{"formula": "Cu7Co", "sg": "Fm-3m, no. 225", "case": "on the lattice of Rh7Co", "xc": "r²SCAN", "DOS near EF (about ±0.2 eV) [states/eV per atom]": 0.343, "spin polarisation in the vicinity of the Fermi level [%]": -5.22, "max. atomic spin moment ms [μ_B]": 2.030}
{"formula": "Ca2Sb", "sg": "P4/nmm", "case": "on the lattice of Y2Sb", "xc": "vdW-DF-cx", "DOS near EF (about ±0.2 eV) [states/eV per atom]": 1.115}
{"formula": "Ta2ZrWC2", "sg": "P3m1, no. 156", "xc": "PBEsol", "C33 [GPa]": 476.1, "C44 [GPa]": 97.33, "orientationally averaged unscreened plasma frequency [eV]": 1.887, "basal-plane Drude plasma energy ħω_p [eV]": 2.051, "intraband plasma energy for polarisation parallel to the c axis [eV]": 1.506, "orientationally averaged ρλ figure of merit [10⁻¹⁶ Ω m²]": 43.88}
{"formula": "MgCd2Hg2Se5", "sg": "I-4m2", "xc": "PBEsol", "average volume per atom [Å³ per atom]": 28.0}
{"formula": "Sc2S", "sg": "P-3m1, no. 164", "case": "+2.4% uniaxial strain along [1-100]", "xc": "r²SCAN", "DOS near EF (about ±0.2 eV) [states/eV per atom]": 1.006, "Fermi-surface average of vF [10⁵ m/s]": 2.417, "E_strain [meV atom⁻¹]": 3.866, "longitudinal stress in uniaxial tension (+) or compression (−) [GPa]": 2.514}
{"formula": "Na2Li2SnO4", "sg": "C2/m, no. 12", "xc": "HSE06", "calculated band gap [eV]": 3.87}
{"formula": "Mg2GeSe4", "sg": "Fd-3m, no. 227", "case": "at 3 GPa", "experiment": "Mg2GeSe4 (orthorhombic, Pnma) at ambient pressure: band gap = 2.02 eV (single crystal)", "xc": "HSE06", "calculated smallest direct gap [eV]": 0.286}
{"formula": "InAsSnS", "sg": "R3m, no. 160", "case": "on the lattice of InSbSnS", "xc": "r²SCAN", "DOS near EF (about ±0.2 eV) [states/eV per atom]": 0.181, "Fermi-surface average of vF [10⁵ m/s]": 4.890}
{"formula": "BeCdSe2", "sg": "Cm", "xc": "r²SCAN", "remark": "without LO-TO splitting", "maximum zone-center phonon frequency (no LO-TO splitting) [1/cm]": 495}
{"formula": "NbPd2Al", "sg": "P4/mmm, no. 123", "xc": "PBEsol", "minimum optical phonon frequency ω_min at the Γ point (imaginary modes negative) [1/cm]": 116.6, "ρph(300 K) in the ab plane [μΩ·cm]": 13.32, "300 K lattice-scattering resistivity along c [μΩ·cm]": 19.38, "λep": 0.416, "electron mean free path at 300 K [nm]": 7.598}
{"formula": "CsKH2Br4", "sg": "I422", "xc": "r²SCAN", "remark": "doubtful", "hole eff. mass (directional harmonic avg.) [m0]": 1.177}
{"formula": "WAl5", "sg": "R32, no. 155", "case": "+1.2% uniaxial strain along [1-100]", "xc": "HISS", "minimum optical phonon frequency ω_min at the Γ point (imaginary modes negative) [1/cm]": 161.5}